Simulation summary

| Crystal | Symmetry | Functional | Result |
|---|---|---|---|
| monoclinic InCa2LiO4 | P2/m, no. 10 | DFT (r2SCAN) | mean atomic volume 12.3 A^3/atom |
| W2O3(PO4)2 | P21/m | DFT (r2SCAN) | energy above the convex hull 5 meV atom⁻¹; E_coh 5.90 eV per atom; ρ 5.21 g/cc; formation energy E_f calculated with spin–orbit coupling (SOC) -2.298 eV per atom |
| monoclinic AmCe5N6 | C2/m, no. 12 | DFT (r2SCAN) | maximum spin moment within an atomic sphere 5.81 Bohr magnetons |
| HfMn2Ni9 | P4/mmm | DFT (r2SCAN) | logarithmic derivative of the magnetic moment with respect to volume 0.85; modulus of hydrostatic compression 186 GPa |
| Cs5PtAu2 | Pbam | DFT (r2SCAN) | average Cs Bader charge 0.67 e; average Pt Bader charge -1.41 e; average Au Bader charge -0.97 e |
| monoclinic CrSrO3 | P21/m, no. 11 | r2SCAN+U | calculated direct band gap 0.33 eV |
| cubic In2Y6N | Fm-3m, no. 225 | DFT (r2SCAN) | occupation n_4d per Y atom 1.9; normalized first moment of the occupied Y 4d projected density of states about EF -1.76 eV; occupation n_5s per In atom 1.2; normalized first moment of the occupied In 5s projected density of states about EF -5.91 eV; occupation n_5p per In atom 2.6; normalized first moment of the occupied In 5p projected density of states about EF -1.86 eV |
| tetragonal Ru5VSc2B2 | P4/mbm, no. 127 | DFT (r2SCAN) | elastic constant C11 374 GPa; elastic constant C12 195 GPa; elastic constant C13 144 GPa; elastic constant C33 439 GPa; elastic constant C44 109 GPa; elastic constant C66 123 GPa |
| orthorhombic PbTl2Sr3 | Cmmm, no. 65 | DFT (r2SCAN) | zz component of the Tl electric-field-gradient tensor in its principal axis system 2.23 ×10²¹ V/m²; asymmetry parameter η of the Tl EFG tensor 0.86; zz component of the Pb electric-field-gradient tensor in its principal axis system 22.0 ×10²¹ V/m²; asymmetry parameter η of the Pb EFG tensor 0.06 |
| tetragonal PdIrCaGe2 | I-4m2, no. 119 | DFT (r2SCAN) | interband part of Im ε(ω) at a photon energy of 0.5 eV 55; interband part of Im ε(ω) at a photon energy of 0.75 eV 46; interband part of Im ε(ω) at a photon energy of 1 eV 29; interband part of Im ε(ω) at a photon energy of 1.25 eV 21; interband part of Im ε(ω) at a photon energy of 1.5 eV 15; interband part of Im ε(ω) at a photon energy of 2 eV 12 |
| LiRhTeO6 | P-31c | hybrid DFT (HSE06) | max abs(m) in Rh atomic spheres 0.77 Bohr magnetons; max abs(m) in O atomic spheres 0.16 Bohr magnetons |
| CsGdZnTe2Se | Cmcm | r2SCAN+rVV10 | m*h,a 0.20 m0; hole effective mass along the b axis 2.1 m0; hole effective mass along c 16 m0 |
| monoclinic RhPdF6 | P21/c, no. 14 | DFT (r2SCAN) | spacing between the uppermost valence band and the next one of like spin 0.04 eV |
| NbPt12Sn3 | P4/mmm | DFT (r2SCAN) | calculated electronic band gap 0.00 eV |
| monoclinic In10Pb6S21 | C2/m, no. 12 | r2SCAN shifted to the HSE06 gap | refractive index at 589 nm approximately along c* 3.27; n (E ∥ b, λ = 589 nm) 3.42; refractive index at 589 nm in a direction 7° from the a axis 3.43 |
| tetragonal Co2Rb3F7 | I4/mmm, no. 139 | r2SCAN+U | energy above the convex hull 0.0 meV atom⁻¹; ρ 4.50 g/cc |